Simulation summary

Formula & System & Method & Remark & Result \\
\hline
gas-phase dissociation AuMe3(PMe3) → AuMe2(PMe3) + CH3 & - & PBE0-D3(BJ)//ωB97X-D3(BJ) & not checked against measurements & bond dissociation energy at 0 K 2.41 eV \\
otherwise H-covered Si(001)-2×1 & reaction SiH2CH3* + H* → SiH2* + CH4(g) (elimination from an adsorbed fragment; the group's CH3 leaves with the other site's H) at neighbouring atoms of two dimers in one row (Si-SiH2CH3 and Si-H), 2.36 nm² cell & ωB97M-V//r²SCAN+rVV10 with a CCSD(T) cluster correction & not checked against measurements & activation barrier 3.13 eV \\
the aqueous cleavage of the Si-Cl bond of Si(OSiH3)3-Cl (a cluster model of SiO2 with leftover Cl) by water (helped by HF) & 3 further explicit waters, etchant at 1 mol/L, associative path & LC-ωPBE-D3(BJ)/SMD//B3LYP-D4 & this method missed its lab check; the change with temperature is unreliable & log10 of the Eyring rate per bond in s⁻¹ (80 °C, 1 mol/L of etchant) 2.1 \\
V_O near the a-ZrO$_2$/a-Al$_2$O$_3$ interface & a-Al$_2$O$_3$ side, 4.2 Å from interface 2, site with 3 Al nearest neighbors & HSE & one site in one model; shallow levels aren't counted; includes a wider rearrangement of the stack; a lower structure may be missing & stable charge with the Fermi level at the VBM of amorphous ZrO2 2 e; stable charge with the Fermi level at the CBM of amorphous ZrO2 0.00 e \\